Computed values

Si in Fd-3m, periodically ordered alloy containing 1 N_Si per 16 Si lattice sites, cell formula Si15N, SG R3m, charge 0, tensile axis [111], other σij = 0; r2SCAN (remark: run without spin, though a magnetic state lies lower at the highest stress; the cell distorts with no load, and only one orientation of that was followed); lateral strain normal to both the tensile axis and [1-10] at 15% elongation: -1.4 %; lateral strain normal to both the tensile axis and [1-10] at 17.5% elongation: -1.6 %; lateral strain normal to both the tensile axis and [1-10] at 20% elongation: -1.8 %
SrF2 in Fm-3m, fluorite-type structure, in tension along [110], other stresses relaxed; r2SCAN; lateral strain ε_lat parallel to [001] at 1% axial extension: -0.2 %; lateral strain ε_lat parallel to [001] at 2.5% axial extension: -0.5 %; lateral strain ε_lat parallel to [001] at 5% axial extension: -1.0 %; lateral strain ε_lat parallel to [001] at 7.5% axial extension: -1.4 %; lateral strain ε_lat parallel to [001] at 10% axial extension: -1.7 %; lateral strain ε_lat parallel to [001] at 12.5% axial extension: -1.9 %
hexagonal InP in P6_3mc, hexagonal wurtzite, tensile loading parallel to [2-1-10], cell otherwise free to deform; r2SCAN; lateral strain normal to both the tensile axis and [0001] at 15% elongation: -6.2 %; lateral strain normal to both the tensile axis and [0001] at 17.5% elongation: -7.4 %; lateral strain normal to both the tensile axis and [0001] at 20% elongation: -8.8 %; lateral strain normal to both the tensile axis and [0001] at 22.5% elongation: -10.2 %; lateral strain normal to both the tensile axis and [0001] at 25% elongation: -11.8 %; lateral strain normal to both the tensile axis and [0001] at 27.5% elongation: -13.8 %
W in Im-3m, ordered alloy with Mg on 1 of 16 W sites, neutral W15Mg cell of symmetry Pm-3m, in tension along [100], other stresses relaxed; r2SCAN; lateral strain ε_lat parallel to [010] at 1% axial extension: -0.3 %; lateral strain ε_lat parallel to [010] at 2.5% axial extension: -0.7 %; lateral strain ε_lat parallel to [010] at 5% axial extension: -1.4 %; lateral strain ε_lat parallel to [010] at 7.5% axial extension: -2.1 %; lateral strain ε_lat parallel to [010] at 10% axial extension: -2.9 %; lateral strain ε_lat parallel to [010] at 12.5% axial extension: -3.7 %